Calculated properties

alpha-aluminum(III) oxide (#167), calcium dopant on an aluminum site, N↑ − N↓ equivalent to 2 μB at q = +1 and 1 μB at q = 0 | r2SCAN meta-GGA (remark: such values missed their lab check) | effective mode energy in charge state +1, one-dimensional +1/0 configuration coordinate 38 meV | reorganisation energy λ for q = 0, starting at the q = +1 equilibrium geometry 0.67 eV | Huang-Rhys parameter for charge state 0, from the relaxed geometry of charge state +1 8.4 | effective mode energy in charge state 0, one-dimensional +1/0 configuration coordinate 58 meV | emission FWHM at 0 K for electron capture in charge state +1 0.55 eV
the gas-phase reaction Ru(EtCp)(dmpd) → Ru(EtCp) + dmpd, dmpd: 2,4-dimethylpentadienyl | a collision-limit estimate on PBE0-D3(BJ) with Lindemann falloff (remark: not checked against measurements) | upper bound on the rate constant as log10(k/s⁻¹), 300 °C, 100 Pa N₂ -23.6
one Pd atom on free-standing monolayer 1H-WSe2 with a vacancy of one W and all its six Se neighbours, where it lands, in a periodic sheet of 74 atoms | HSE06+rVV10 on r²SCAN+rVV10 geometries (remark: the spin state depends on the k-mesh) | E_HOMO − E_vac (atom side) -5.52 eV | lowest unoccupied level relative to vacuum on the atom side -4.91 eV
reactant complex of the gas-phase abstraction Rh(C2H4)2(acac) + OH → Rh(CH3C(O)CHC(CH2)O)(C2H4)2 + H2O, doublet; acac: acetylacetonate | PBE0-D3(BJ)//ωB97X-D3(BJ) (remark: not checked against measurements) | enthalpy at 298 K with respect to the infinitely separated reactants -104.8 kJ mol⁻¹
Al₂O₃/Ge(001), Al atom (bonded to 4 O at 1.74 to 1.79 Å; 4.9 Å into the amorphous Al2O3 from the interface) in a stack | HSE06 hybrid DFT (remark: one small model of the interface) | q_IAO(Al) in the ground state 1.39 e
HF adsorbed on TiN(111), with a full layer of NH in the places of the next N, coverage 1.08 per nm², intact | RPA@PBEsol//r²SCAN+rVV10 (remark: not checked against measurements; an idealized termination) | E_ads (negative for stable adsorption) -0.33 eV
monoclinic HfO2 (P21/c), F on O's site, threefold O site, charge +1, no free-carrier scattering, 1e20 defects/cm³, axes a < b < c | r²SCAN + T-matrix and Boltzmann transport (remark: this method missed its lab check on dopants that give free carriers; the defect's scattering is probably a little low; the host's anharmonic force constants fit less well than usual) | a-axis phonon thermal conductivity at 300 K 12.7 W m⁻¹ K⁻¹ | phonon thermal conductivity in the b direction at 300 K 14.1 W m⁻¹ K⁻¹ | lattice thermal conductivity κL along c* at 300 K 10.8 W m⁻¹ K⁻¹
ZrO₂ (polar orthorhombic, No. 29) doped with Y on 6.25% of cation sites and F on 3.12% of anion sites, zero stress, single Zr₃₀Y₂O₆₂F₂ SQS cell, homogeneous polarization switching with polar and spacer layers interchanged | DFT-LDA (remark: the same calculation in r2SCAN+rVV10 missed its lab check; real films switch at far lower fields) | theoretical intrinsic coercivity from the steepest slope of the polarization-reversal path, forward 10.0 MV/cm | backward-switching intrinsic Ec, from the steepest gradient of the energy–polarization path 6.2 MV/cm
gas-phase DEA reaction HfCl₃Br + e⁻ → HfCl₃ + Br⁻ | r²SCAN-D4//ωB97X-D3(BJ) (remark: not checked against measurements) | thermodynamic threshold (T = 0 K) 1.25 eV
c-elemental silicon, nitrogen in an interstitial position paired with a substitutional tin dopant, charge -1, Cs symmetry, atom: the defect's N, with 3 Si as neighbours | r2SCAN meta-GGA | maximum eigenvalue of the atom's 3×3 on-site Hessian block (all other atoms frozen) 35.1 eV/Å² | intermediate principal value of the onsite force-constant tensor Φii (all other atoms clamped) 23.3 eV/Å² | smallest eigenvalue of the on-site force-constant matrix with all other atoms held fixed 3.95 eV/Å²
anatase titanium(IV) oxide (#141), vanadium dopant on a titanium site, lowest-energy configuration for each charge state | HSE06 hybrid DFT (remark: the supercell may bias an open shell's anisotropy; not checked against measurements) | biaxial strain coefficient of the formation energy, (001) plane, tensile strain positive, charge state q = 0 6 meV/% | minimum ∂E_form/∂ε over orientations, uniaxial tension along [100] with lateral relaxation, charge state 0 -18 meV/% | strain derivative of the defect formation energy for uniaxial stress along [100] (tensile strain positive), charge state 0, maximum over defect orientations 23 meV/%
Hf_Ti defect 1.3 Å beneath the Al-terminated (110) surface of Al₃Ti | RPBE on rescaled rev-vdW-DF2 geometries (remark: the same calculation in rev-vdW-DF2 missed its lab check on pure metals; reference state: run without spin, though it may be magnetic) | seg. energy (ref. like site at depth 4.0 Å, negative favors this site) -0.02 eV
amorphous InGaZnO4 (cooled at 270 K/ps), In atom (neighbours O at 2.10, 2.16, 2.22, 2.23, 2.24 and 2.27 Å; nearest metal Zn at 3.10 Å; 5.0 Å from the defect) at an O vacancy (charge +1; the missing O was bonded to 2 In, 1 Ga and 1 Zn; nearest metals Ga at 1.9 Å, Zn at 2.0 Å, In at 2.2 Å, In at 2.3 Å and Ga at 3.7 Å) | LAK on r²SCAN geometries (remark: not checked against measurements; a learned potential made the glass; it may ionize in a larger cell; the isotropic part lacks core polarization; this form is never the stable one in HSE06) | isotropic hyperfine interaction with the indium-115 nucleus 208 MHz | ¹¹⁵In A-tensor principal value (smallest by absolute value) 205 MHz | ¹¹⁵In HFCC (intermediate-magnitude principal component) 205 MHz | ¹¹⁵In hyperfine interaction along the principal axis of strongest coupling 215 MHz
otherwise H-passivated (110) surface of Ge, band of the bend of GeH bonded to three Ge (2 modes per cell) at the reacting site before the step SiH3CH3(g) → SiH2CH3* + H* (at two bonded surface atoms (bare Ge and bare Ge)), in-plane cell area of 1.4 nm² | rev-vdW-DF2 (remark: not checked against measurements) | IR intensity per cell with the field normal to the surface 1.7 km/mol
the aqueous reaction H3PO4 + SiF(OH)(OSiH3)2 → SiF(OH)(OSiH3)(OP(O)(OH)2) + SiH3(OH), undissociated molecules at 1 mol/L in pure water, no explicit solvent | r²SCAN-D4/SMD//B3LYP-D4 (remark: checked against only a few measurements) | change in Gibbs energy on reaction at 25 °C 15.4 kJ mol⁻¹
bare Mo(110), MoO2Cl2 adsorbed on a full inhibitor layer of butyl(dimethylamino)dimethylsilane (bound by SiMe2(nBu)(NMe2) → SiC8H20N* + ½ H2; 2.0 per nm²), 1.54 nm² cell, gas at 10 Pa | transition-state theory on rev-vdW-DF2//r²SCAN+rVV10 (remark: not checked against measurements; the adsorbed precursor is ionized, so this holds only at about one per cell; with estimated vibrations) | log10 of the equilibrium fractional coverage by the intact molecule at 400 °C, ignoring reactions -6.0
cubic boron nitride, titanium dopant on a boron site, +1 charge state, 1 × 10²⁰ defects per cm³, excluding phonon scattering by free carriers | HSE06 (partly with r²SCAN force constants) + T-matrix and Boltzmann transport (remark: the same calculation in r2SCAN missed its lab check on dopants that give free carriers; from a small supercell, whose images affect the defect strongly) | average mass-only phonon-defect scattering rate at 3 THz 0.21 ns⁻¹ | average mass-only phonon-defect scattering rate at 4 THz 0.78 ns⁻¹ | average mass-only phonon-defect scattering rate at 6 THz 6.2 ns⁻¹ | average mass-only phonon-defect scattering rate at 8 THz 45 ns⁻¹ | average mass-only phonon-defect scattering rate at 12 THz 220 ns⁻¹ | average mass-only phonon-defect scattering rate at 16 THz 75 ns⁻¹
nickel monoaluminide (#221), step running along the [11̄1] direction on the (110) facet, unreconstructed monatomic step, vicinal (6 5 1̄) surface, terrace width 12.9 Å, averaged over Ni atoms with coordination number 10 (cutoff 2.98 Å) | DFT (PBEsol) | z − z_bulk (z along the outward normal of the vicinal surface) -0.12 Å | mean bond-length relaxation (d − d_bulk)/d_bulk -1.6 % | centre of the occupied d band (εd − EF) -1.98 eV
gas-phase dissociative ionization e⁻ + ZrEt → Zr + C2H5⁺ + 2 e⁻ | CCSD(T)//ωB97X-D3(BJ) (remark: not checked against measurements; a ground state's spin is unsure; an atom's spin-orbit lowering may be too small) | thermodynamic threshold (T = 0 K) 10.48 eV
α-cristobalite SiO₂(101) surface with 4.9 single silanol groups per nm², C atom (in C8H19MoN2; bonded to N and 3 C; one of 2 alike) of the adsorbed product of the step O-Mo(NtBu)2(NMe2)* → O-MoH(NtBu)2* + MeN=CH2 (earlier: Mo(NtBu)2(NMe2)2 binds at O-H and loses NMe2 as HNMe2), adsorbed at an areal density of 0.61/nm² | r²SCAN ΔSCF on r²SCAN+rVV10 geometries (remark: its lab check passed, but had no case like this; the product may have lower forms) | EB(C 1s) (adsorbate-free surface E_vac = 0, calibrated to one experimental line) 291.17 eV
reaction PhEt* → cyclo[C(CHCH3)CHCHCHCHCH]* + H* on Ru(0001), PhEt: ethylbenzene | optB88-vdW//rev-vdW-DF2 (remark: the same calculation in rev-vdW-DF2 missed its lab check) | energy barrier for the surface reaction from the adsorbed initial state 0.24 eV | transition-state energy referenced to the vapour-phase reactant -2.14 eV
hafnium tritelluride (#11), r2SCAN cell and atomic positions, with c > a > b | DFT (PBEsol) (remark: without dispersion, so weakly bound layers or chains may lie too far apart) | mean Fermi velocity vF 6.83 ×10⁵ m/s
single Ti atom on free-standing monolayer 1H-MoSe₂ with a V_MoSe6 vacancy complex (one Mo and its six Se neighbours missing), at the transition state for crossing the sheet | r²SCAN+rVV10 | out-of-plane distance from the center plane of the sheet 0.62 Å | QTAIM charge of Ti 1.33 e | μ_Ti (Hirshfeld) 0.26 μ_B | net magnetic moment (spin) 2 μ_B | shortest Ti–Se interatomic distance 2.47 Å | shortest Ti–Mo interatomic distance 2.74 Å
otherwise saturated H/Si(001)-(2×1) surface, reaction SnH3* + H* → SnH2* + H2(g) (elimination from an adsorbed fragment; the group's H leaves with the other site's H) at the two atoms of one dimer (Ge-SnH3 and Ge-H), in-plane supercell area of 2.36 nm² | transition-state theory on HSE06-D3(BJ)//r²SCAN+rVV10 with a ωB97M-V cluster correction (remark: not checked against measurements) | log10 of the barrier-crossing rate constant (k in s⁻¹) at 400 °C -0.3 | log10 of the barrier-crossing rate constant (k in s⁻¹) at 600 °C 3.0 | log10 of the barrier-crossing rate constant (k in s⁻¹) at 800 °C 5.0 | log10 of the barrier-crossing rate constant (k in s⁻¹) at 1000 °C 6.4